Simulation summary

crystal & space group & case & functional & remark & result \\
\hline
1T-HfS2 & P-3m1 & Cd on Hf's site & DD-RSH-CAM & a further charge may be stable & highest stable charge state 0.00 e; lowest stable charge state -2 e \\
zinc-blende ZnS & F-43m & Si on Zn's site & HSE06 & - & highest stable charge state 2 e; lowest stable charge state 0.00 e \\
GaAlSb2 & P-4m2 & Ca on Al's site, an ordered alloy & HSE06 & not checked against measurements & highest stable charge state 0.00 e; lowest stable charge state -1 e \\
Aurivillius-phase strontium bismuth tantalum oxide & Cmc2$_{1}$, no. 36 & Mn at the Bi position & r2SCAN with HSE06 band edges & a further charge may be stable; this method missed its lab check & highest stable charge state 4 e; lowest stable charge state -1 e \\
cubic ordered Ga$_{0.25}$Al$_{0.75}$P & P$\bar{4}$3m, no. 215 & C at the Ga position, alloy with ordered site occupancies & r2SCAN with HSE06 band edges & this method missed its lab check & highest stable charge state 1 e; lowest stable charge state -1 e \\
Dy2O3 & Ia-3 & Se on O's site & HSE06 & a further charge may be stable; the carriers may be the host's own; a charge may not be stable & highest stable charge state 6 e \\
CuAu-ordered Ga$_{0.5}$Al$_{0.5}$As & P$\bar{4}$m2, no. 115 & Pd in an interstitial position, alloy with ordered site occupancies & r2SCAN with HSE06 band edges & a lower state may be missing; a further charge may be stable & highest stable charge state 1 e; lowest stable charge state 0.00 e \\
Ga3AlP4 & P-43m & W on Ga's site, an ordered alloy & HSE06 & - & highest stable charge state 1 e; lowest stable charge state -1 e \\